First-principles data

amorphous In2O3, O atom (bonded to 4 In; 3.83 Å from the defect) at interstitial H (charge +1; as a hydroxyl; nearest metals In at 2.5 Å, In at 2.6 Å, In at 2.6 Å, In at 3.0 Å and In at 3.4 Å) by r²SCAN (remark: such values missed their lab check; a learned potential made the glass; the sign means little, as η is near 1) => C_Q(¹⁷O) -2.48 MHz, EFG asymmetry parameter η 0.91
a-In-Ga-O (cation ratio In:Ga = 1:2), 13 O atoms (those within 4 Å of the defect) at interstitial H (charge -1; as H on metal; nearest metals Ga at 1.7 Å, In at 1.9 Å, In at 2.4 Å, Ga at 2.9 Å and Ga at 3.4 Å) by r²SCAN (remark: not checked against measurements; a learned potential made the glass; usually not the lowest form at this charge; without the cell's charged background, about 0.2 eV higher per unit of positive charge) => mean initial-state O 1s core-level shift (CLS) in binding energy vs. the same atoms without the defect -0.25 eV
the reaction Ti(N(CH3)2)2(NH3)Cl2* → Ti(N(CH3)2)2(NH3)Cl* + Cl* on N/Ti-terminated TiN(100) by harmonic transition-state theory on rev-vdW-DF2 (remark: this method missed its lab check on barriers; a lower minimum than the products' lies just after the saddle) => log10 of the backward rate constant in site⁻¹ s⁻¹ at 300 °C and unit coverages 11.3
bare TiO$_{2}$ anatase (001), etch step *TiBr3 + HBr(g) → *TiBr3-Br + H (on 1 O), where Br is shared with Ti (HBr splitting its H-Br bond; once the site has reacted with 3 HBr), 1.28 nm² cell by ωB97M-V//r2SCAN+rVV10 (remark: not checked against measurements; the surface is metastable, as it has a lower form) => E$_{ads}$ before reaction (negative = bound) -0.60 eV